## zinc blende SiGe, point defect Wᵢ, an ordered alloy, charge +1, spin 1/2, about C3v symmetry, nucleus: Si with 4 Ge at 2.39 to 2.41 Å, 4.6 Å from the atom with the most spin, mean of 6 alike
DD-PBE0 on HSE06 geometries results
remark: sensitive to the k-mesh; the isotropic part lacks core polarization
Si-29 contact hyperfine constant: 3.08 MHz
silicon-29 dipolar hyperfine coupling constant (A∥ − A_iso)/2: 0.27 MHz

## 4H-silicon carbide (P6₃mc), point defect Au_{Si}, 4H polytype, charge 0, spin 3/2, on the hexagonal site of Si, about C3v symmetry, nucleus: Si with 4 C at 1.86 to 1.88 Å, 3.11 Å from the atom with the most spin, mean of 3 alike
PBEsol on HSE06 geometries results
remark: the isotropic part lacks core polarization
Si-29 contact hyperfine constant: 0.83 MHz
silicon-29 dipolar hyperfine coupling constant (A∥ − A_iso)/2: -0.34 MHz

## c-silicon, Se_{Si}-Au_{Si} complex, charge +1, spin 1, about C3v symmetry, nucleus: Si with 3 Si at 2.33 to 2.34 Å and 1 Au at 2.40 Å, 2.4 Å from the atom with the most spin, mean of 3 alike
PBEsol on HSE06 geometries results
remark: the ground state is unsure; the isotropic part lacks core polarization
Si-29 contact hyperfine constant: -34.2 MHz
silicon-29 dipolar hyperfine coupling constant (A∥ − A_iso)/2: -12.0 MHz

## HZO (HfZrO₄) (Pc), W_{Hf}-Si_{Hf} complex, polar orthorhombic phase, Hf and Zr in alternate (001) planes, charge -1, spin 3/2, about C1 symmetry, nucleus: Si with 4 O at 1.65 to 1.68 Å, part of the defect, 3.91 Å from the atom with the most spin
HSE06 results
remark: the isotropic part lacks core polarization
Si-29 contact hyperfine constant: -0.41 MHz
silicon-29 dipolar hyperfine coupling constant (A∥ − A_iso)/2: -0.23 MHz

## ZrSiO4 (I41/amd), La on Zr's site next to Y on Zr's site, charge 0, spin 1, about C1 symmetry, nucleus: Si with 4 O at 1.60 to 1.62 Å, 6.5 Å from the atom with the most spin
HSE06 results
remark: the defect's images may have set the spin's place; the isotropic part lacks core polarization
Si-29 contact hyperfine constant: 15.7 MHz
silicon-29 dipolar hyperfine coupling constant (A∥ − A_iso)/2: -0.17 MHz

## c-boron nitride, Si_{B}-Si_{B} complex, charge +1, spin 1/2, about C2v symmetry, nucleus: Si with 4 N at 1.70 to 1.73 Å, part of the defect and with the most spin, mean of 2 alike
PBEsol on HSE06 geometries results
remark: the isotropic part lacks core polarization
Si-29 contact hyperfine constant: -57.9 MHz
silicon-29 dipolar hyperfine coupling constant (A∥ − A_iso)/2: -20.7 MHz

## zircon-type hafnium silicate, point defect Co_{Hf}, charge -3, spin 1, about C2v symmetry, nucleus: Si with 4 O at 1.60 to 1.64 Å, 3.48 Å from the atom with the most spin, mean of 2 alike
DD-PBE0 on HSE06 geometries results
remark: the isotropic part lacks core polarization
Si-29 contact hyperfine constant: -1.58 MHz
silicon-29 dipolar hyperfine coupling constant (A∥ − A_iso)/2: -0.39 MHz

## α-quartz SiO2 (P3221), Re on Si's site, charge +2, spin 1/2, about C2 symmetry, nucleus: Si with 4 O at 1.58 to 1.73 Å, 3.28 Å from the atom with the most spin, mean of 2 alike
DD-PBE0 on HSE06 geometries results
remark: the isotropic part lacks core polarization
Si-29 contact hyperfine constant: -3.99 MHz
silicon-29 dipolar hyperfine coupling constant (A∥ − A_iso)/2: -0.96 MHz